Calculated properties

## SrYB₂O₆ in R3̄, #148
r2SCAN results
magnetisation: 0.088 T
spin polarisation at Fermi level: -100 %

## Li(H2Se)(SeH) in C2/m
r2SCAN+rVV10 results
mean Bader basin volume (Li): 3.9 Å³
mean Bader basin volume (H): 7.8 Å³
mean Bader basin volume (Se): 40.1 Å³

## SnRbBr₂Cl in I4/mcm, #140
r2SCAN + SOC results
r2SCAN gap with the coupling: 0.80 eV

## Pt₄RhNi₅ in P4/mmm, #123
r2SCAN results
shear modulus: 103 GPa
Young's modulus: 270 GPa
Poisson ratio: 0.31
density: 15 g/cm³
hydrostatic bulk modulus: 234 GPa
universal anisotropy index: 0.53

## Sc6PtAs2Se3 in C2/m
r2SCAN results
states at the Fermi level: 0.52 per eV per atom

## Al₁₆Co₇Hf₆ in Fm3̄m, #225
r2SCAN results
magnetisation: 0.18 T
spin polarisation at Fermi level: -40 %

## manganese tantalate (MnTa₂O₆) in P3̄1m, #162
r2SCAN+U results
mean Bader basin volume (Mn): 10.6 Å³
mean Bader basin volume (Ta): 9.0 Å³
mean Bader basin volume (O): 13.4 Å³

## monoclinic K₃CoC₆N₆
r2SCAN results
elastic constant (C44): 6.2 GPa
elastic constant (C55): 10.7 GPa
elastic constant (C66): 2.2 GPa
elastic constant (C15): -2.6 GPa
elastic constant (C25): 2.1 GPa
elastic constant (C35): 1.4 GPa

## Al₄₁V₄ in F4̄3m, #216
r2SCAN results
volume: 16.4 Å³/atom

## Pd₄Sr₄O₁₁ in Pm, #6
r2SCAN results
mean electron effective mass: 1.60 m_e

## Sn₂Pt₂Ba in P2₁/m, #11
r2SCAN results
unscreened plasma energy of free electrons: 3.87 eV
least unscreened plasma energy over polarisations: 2.83 eV
lowest plasmon: 11.76 eV
plasmonic quality −ε1/ε2 at 633 nm: 0.59
sunlight absorbed by an opaque piece: 39 %
daylight through a 10 nm film: 35 %

## La5Co2Ge in I4/mcm
r2SCAN results
bulk modulus: 46 GPa